Computed values

Compound & Symmetry & Case & Theory & Result \\
\hline
c-Si & - & defect pair of a substitutional B impurity and a substitutional N impurity, q = 0, C3v & PBEsol at r2SCAN's lattice & mean bond length d_N–Si from the defect N to its 3 nearest Si atoms (64-atom host supercell, 1×1×1 k-mesh) 1.849 Å; mean bond length d_B–Si from the defect B to its 3 nearest Si atoms (64-atom host supercell, 1×1×1 k-mesh) 2.024 Å \\
4H-SiC & P63mc & N on C's site next to a vacancy of Si, 4H polytype, charge -2, C1 but nearly Cs symmetry & PBEsol at r2SCAN's lattice & average distance between the defect N atom and 3 neighboring Si atoms 1.769 Å \\